compound; system; method; remark; result
ZrI adsorbate on D0₂₃-type ZrAl3(110), Al termination; -; r²SCAN+rVV10//rev-vdW-DF2; the same calculation in rev-vdW-DF2 missed its lab check; formation energy relative to Zr(s), HI(g) and H2(g) -2.28 eV
CCOH adsorbate on the Al/Ru-terminated RuAl(110) facet; -; optB88-vdW//rev-vdW-DF2; the same calculation in rev-vdW-DF2 missed its lab check; ΔE_form with CH4, H2O and H2 gases as the energy reference 3.04 eV
Hf(MeCp)2 adsorbed on Hf/N-terminated HfN(100); -; r²SCAN+rVV10//rev-vdW-DF2; the same calculation in rev-vdW-DF2 missed its lab check; formation energy relative to Hf(s), CH4(g) and H2(g) 11.07 eV
atom of hydrogen bound to the silicon-terminated (10-12) face of NbSi2 already covered with 7.8 CH3 units per square nanometer; in-plane cell area 1.53 nm²; optB88-vdW//rev-vdW-DF2; "the same calculation in rev-vdW-DF2 missed its lab check on clean surfaces; the surface itself rearranges; may include a further rebuilding of the surface"; "E_f [reference species: H2(g)] -0.50 eV; adsorption energy relative to that on the clean surface (positive = destabilized) -0.08 eV"